DFT results

Formula  Symmetry  Case  Theory  Atomic volume [A^3/atom]
ScHfRuCo  P4mm, #99  -  r2SCAN  16.2
MoAs  I41md, #109  -  PET-MAD-S 1.6 (machine-learned potential)  16.2
Sc2Pt2Pd2ZnCd  P-4m2, #115  periodic 2/2 multilayer  BEEF-vdW  17.1
Sc2HfZrN4  P4/mmm, #123  periodic 1/1 multilayer  PET-OMAD-S (machine-learned potential)  11.3
IrIn2Sn2  Aea2, #41  periodic 1/1 multilayer  PET-MAD-S 1.6 (machine-learned potential)  24.2
CrB-type YGe  Cmcm  -  PBEsol  22.0
CaNi2GeSi  P4/nmm, #129  -  MACE-MPA-0 (machine-learned potential)  15.9
MnCo2  Fd-3m, #227  -  MACE-MPA-0 (machine-learned potential)  12.1